[B2GP-PLYP-D3(BJ)//ωB97X-D3(BJ)] formation of the InCl2⁺/Cl⁻ ion pair in electron collisions with free InCl3 molecules (remark: not checked against measurements): 0 K thermochemical limit for the reaction = 8.21 eV
[r2SCAN+rVV10] an As dangling bond (backed by one Al, one Ga and one In) near the interface of Al2O3 on As-terminated In0.5Ga0.5As(001), 1.1 Å into the In0.5Ga0.5As from interface 1, the upper As-terminated (001) face of In0.5Ga0.5As against Al2O3, total charge 0, reaction: among the atoms of As• + HF, a step that breaks F-H and forms As-H (remark: one path at one site in one model; not checked against measurements): reaction energy = -0.70 eV
[transition-state theory on rev-vdW-DF2//r2SCAN+rVV10] Si(100)-(2×1):H with one H per dimer atom, reaction Ru(C6H6)(chd) → Ru(C6H6)* + chd (Ru(C6H6)(chd) = (benzene)(1,3-cyclohexadiene)ruthenium), 10 Pa gas pressure, 1.18 nm² cell (remark: this method missed its lab check on sticking probabilities; a lower path may exist; from a constrained structure, not a true saddle; the products lie above the transition state; with estimated vibrations): Arrhenius E_a of the reaction from the adsorbed state at 250 °C = 1.54 eV, log10 of the forward rate constant from the adsorbed state (s⁻¹) at 250 °C = -2.1, log10 of the reaction probability per surface collision at 250 °C = -15.1
[r2SCAN meta-GGA] amorphous In-Ga-Zn-O (In:Ga:Zn = 1:3:2), Ga atom (bonded to 4 O; 2.89 Å from the defect) at interstitial H (charge +1; as a hydroxyl; nearest metals Ga at 2.3 Å, Zn at 2.7 Å, In at 2.7 Å, Ga at 2.9 Å and In at 2.9 Å) (remark: such values missed their lab check; a learned potential made the glass): ⁷¹Ga C_Q = 12.1 MHz, quadrupolar asymmetry parameter η_Q = 0.34
[r2SCAN with HSE06 band edges] zinc-blende AlP (space group F-43m), Ru interstitial (Ru_{i}) (remark: a lower state may be missing; less sure for a partly filled d or f shell; a charge may not be stable): charge-state transition level (0/−2) referenced to the VBM = 2.10 eV, charge-state transition level (0/−2) under the CBM = 0.18 eV
[HSE06 ΔSCF on r2SCAN geometries] a-InGaZnO4 (cooling rate 270 K/ps), O atom (neighbours Zn at 1.88 Å (which has 4 O), Zn at 1.92 Å (4 O), Zn at 1.98 Å (4 O), Zn at 2.14 Å (5 O); 3.51 Å from the defect) at an O vacancy (charge 0; the missing O was bonded to 1 In, 1 Ga and 2 Zn; nearest metals Zn at 1.7 Å, Zn at 1.7 Å, Ga at 1.7 Å, In at 2.4 Å and In at 3.4 Å) (remark: not checked against measurements; a learned potential made the glass; includes a lasting rearrangement of the glass): ΔE_B(O 1s) with respect to the pristine-film O average = -0.36 eV
[DD-RSH-CAM] 4H-SiC (space group P63mc), Zr on C's site, on the 2a site with 4 Si neighbours at a mean 1.89 Å (remark: less sure for a partly filled d or f shell): charge-state transition level (+1/0) referenced to the VBM = 2.54 eV, charge-state transition level (+1/0) under the CBM = 0.80 eV, charge-state transition level (0/−1) referenced to the VBM = 2.90 eV, charge-state transition level (0/−1) under the CBM = 0.44 eV
[r2SCAN-D4//ωB97X-D3(BJ)] gas-phase dissociative ionization e⁻ + AlH2(OiPr) → AlH2 + OiPr⁺ (rearranged) + 2 e⁻ (remark: not checked against measurements): 0 K thermochemical limit for the reaction = 10.41 eV
[r2SCAN+rVV10] initially clean amorphous Al2O3 after adsorption of 14.4 HCl/nm², removal of one surface atom as H2O(g), A = 1.11 nm² per surface cell (remark: not checked against measurements; a rebuilt layer, which a real surface needn't reach; an upper bound; one patch of a glass that a learned potential made): removal energy of the most easily removed site found, with surface species providing any ligands = 1.16 eV
[r2SCAN+rVV10//rev-vdW-DF2] BHF* → BH* + F* on W(110) (remark: the same calculation in rev-vdW-DF2 missed its lab check): E_a from the adsorbed reactant = 1.11 eV
[r2SCAN meta-GGA] GaAs (space group F-43m), in compression along [100], other stresses relaxed: transverse strain perpendicular to the loading direction and to [010] at 24% compressive strain = 10.1 %, transverse strain perpendicular to the loading direction and to [010] at 26% compressive strain = 11.0 %, transverse strain perpendicular to the loading direction and to [010] at 28% compressive strain = 12.0 %
[HSE06 + Boltzmann transport with a constant relaxation time] LiIr (space group P-6m2), cell and coordinates from the r²SCAN meta-GGA (remark: the same calculation in r2SCAN missed its lab check on Hall coefficients for a constant mean free path; so anisotropic that a polycrystal's value can lie far from the mean; numerically unsure, as it hardly conducts in one direction): ordinary R_H (B ∥ a, B → 0, 295 K) = 5.40 ×10⁻¹⁰ m³/C, ordinary Hall resistivity per unit field ρ_H/B at 295 K for weak B along c (negative for electron-like conduction) = 1.54 ×10⁻¹⁰ m³/C, orientationally averaged weak-field ordinary Hall coefficient at 295 K = 4.12 ×10⁻¹⁰ m³/C